Nb4ZnAlC2 (P-6m2), W substituting for Nb (site 1 of 2), 1 in 16
functional: r2SCAN
substitution energy: 1.12 eV

rhombohedral La8AsSe4S3 (R-3m, rhombohedral), neutral V_{La} defect (next to 1 As, 2 S and 3 Se), 32 atoms per supercell, pure elements as reference
functional: r2SCAN
defect formation energy: 2.65 eV

312 MAX phase Zr3C2Sn
functional: PBEsol
density of states within about 0.4 eV of the Fermi level: 0.267 states/eV per atom

tetragonal Zr2FePtSb2 (I-42d, tetragonal)
functional: LDA
calculated widest gap near the Fermi level: 1.051 eV
calculated gap between filled and empty levels: 1.051 eV

tetragonal RuS (P4/nmm, tetragonal), free-standing 2D crystal, thickness 1 layer
functional: r2SCAN+D3(BJ)
cleavage energy: 0.49 J/m2

Hf3PdNiAuAl3 (P3)
functional: HSE06
density of states within about 0.4 eV of the Fermi level: 0.390 states/eV per atom

TiCu3Al2 (P63/mmc), neutral Al-on-Cu antisite (11-fold site), 48-atom cell
functional: HISS
density of states within about 0.4 eV of the Fermi level: 0.338 states/eV per atom

rhombohedral Ca2MgV2O8 (R-3m, rhombohedral)
functional: HSE06+BSE
binding energy of the lowest direct exciton: 1.696 eV
energy of the lowest bright exciton: 3.640 eV
onset of strong absorption (10 per μm): 3.778 eV
reflectance at 589 nm: 12.16 %
refractive index at 589 nm: 2.071

rock-salt PuSb, (001)-oriented surface, 6.2 Å thick
functional: PBEsol
surface energy: 0.72 J/m2

monoclinic CoAu3Cu2Sn6 (C2/m, monoclinic)
functional: r2SCAN
energy of formation: -0.05 eV/atom

In2Ga2SSe3 (P3m1), neutral S interstitial, 48-atom cell
functional: r2SCAN+D3(BJ)
largest shift of a host atom: 1.156 Å

trigonal MgLaPt2Al2 (P-3m1, trigonal)
functional: MACE-MPA-0 (machine-learned potential)
shear modulus (Hill average): 34.70 GPa
Young's modulus (Hill average): 91.65 GPa
elastic constant C11: 162.6 GPa
elastic constant C12: 84.46 GPa
elastic constant C13: 47.15 GPa
elastic constant C33: 111.7 GPa

Sn4GeTe5 (I4), (100) surface, 14.7 Å film
functional: r2SCAN
surface energy: 0.23 J/m2

orthorhombic SrCu2Al3 (Cmcm, orthorhombic), neutral V_{Cu} defect, 24-atom supercell
functional: HSE06
density of states within about 0.4 eV of the Fermi level: 0.239 states/eV per atom

RbCdInCl6 (P312)
functional: HSE06
lattice constant a: 6.759 Å
lattice constant c: 7.334 Å

KZrTe2, (11-20) surface slab, thickness: approx. 8 Å, indexing: ordered cell, substitution: Rb for outermost K
functional: HSEsol
density of states within about 0.2 eV of the Fermi level: 0.380 states/eV per atom

ZrNb2C3 (Immm), (010) surface, 4.5 Å film
functional: PET-OMAD-S (machine-learned potential)
surface energy: 1.68 J/m2

delafossite CuGaO2 (R-3m), Rh substituting for Cu, 14.3% Rh
functional: r2SCAN
lattice constant a: 2.959 Å
lattice constant c: 17.32 Å
mean distance from the doped site to its 2 nearest neighbours: 2.021 Å
change in volume per atom: 0.537 %

Y4SnTe4 (C2/m), (010) surface, 8.6 Å film
functional: PBEsol
ionization energy: 4.18 eV

scheelite-type ScVO4 (I41/a), neutral O vacancy, 24-atom cell
functional: optB88-vdW
net spin moment of the cell: 2 μB
largest spin moment on one atom: 0.902 μB

orthorhombic SrMgSn (Pnma, orthorhombic), (001)-oriented surface, 13.1 Å thick
functional: HSE06
calculated smallest direct gap: 0.472 eV

Ga3AlN2P2 (P1)
functional: PBEsol
remark: doubtful: it relaxed to a cell whose proportions differ from the given one's by over 8%
volume: 15.2 Å³/atom

monoclinic La3Ni4Si2 (C2/m, monoclinic), (010)-oriented surface, 8.0 Å thick
functional: r2SCAN
surface energy: 1.42 J/m2

trigonal MgBeSe2 (P3m1, trigonal), (11-20)-oriented surface, 5.8 Å thick
functional: PBEsol+D3(BJ)
electron affinity: 3.01 eV